First-principles data

PET-OMat-S (machine-learned potential) run on NiSbS (space group P213), (001) surface, 8.8 Å film finished: specific surface energy = 0.40 J/m^2
MEAM (force field) run on Ca3Mg4 (space group P63/m), (0001) surface, 8.2 Å film finished: specific surface energy = 0.46 J/m^2
DFT-PBEsol run on ZrRuAl (space group Cmcm), (100) surface, 8.2 Å film finished: specific surface energy = 2.12 J/m^2
DFT (LDA) run on Al4Cu (10-11) (space group R-3m), 7.3 Å film (remark: doubtful: it includes the strain energy of another functional's geometry) finished: specific surface energy = 1.06 J/m^2